compound, symmetry, case, functional, remark, electron effective mass [electron masses]
Ba2SrSn2O7, #139, -, MS2, -, 0.35
C2H2N2O, Pnma, -, HSE06+D3(BJ), doubtful, 4.16
BaAl2ZrO6, #14, -2.4% biaxial strain in the (001) plane, DFT (PBEsol), -, 0.81
C10H8N2S2, #14, -, r2SCAN+rVV10, -, 1.58
CsGeO6Cl, #149, +0.8% uniaxial strain along [11-20], r2SCAN+D3(BJ), -, 0.71
Li2GeCl4, I4/mmm, on the lattice of Li2GeBr4, BEEF-vdW, -, 0.39
KBaBi, #189, -, r2SCAN meta-GGA, -, 0.13
PbSbAsO6, #149, on the lattice of BaSbAsO6, r2SCAN meta-GGA, -, 0.35
alpha-Na2UO4, -, +3% shear strain between [010] and [100], DFT (PBEsol), doubtful, 8.78
C2N2Te, #64, -, r2SCAN+D3(BJ), -, 1.32
C12H30I4N2, #12, -, PBEsol+D3(BJ), doubtful, 2.26
CH3N3O2S, #2, -, r2SCAN+D3(BJ), -, 4.60
CdAl4SbAs3Se, #6, +1.5% biaxial strain in the (100) plane, DFT (PBEsol), -, 0.09
H3CdSI3, P1, -, r2SCAN+D3(BJ), -, 0.29
LiTaTe2, #194, -, WC, -, 0.41
Ca2Ge4Se3S3, #10, -, HSE06 hybrid DFT, -, 0.23
ScInTe3, #36, -, r2SCAN+D3(BJ), -, 0.48
Cl, Cmce, at 3 GPa, HSE06+D3, -, 2.55
ordered Ge0.5Si0.5O2, #113, +1.6% biaxial strain in the (001) plane, AM05, -, 0.35
Hg2Cd4S3Se3, P3m1, on the lattice of Hg2Zn4S3Se3, r2SCAN meta-GGA, -, 0.08
InAl4As4Sb, #119, +2.4% biaxial strain in the (001) plane, TASK, -, 0.19
C3H12GaN, #160, at 4 GPa, r2SCAN+D4, doubtful, 1.67
SrLa2SnO6, #146, -, HSE06 hybrid DFT, -, 0.50
CdZrO3, #167, -, N12, -, 0.42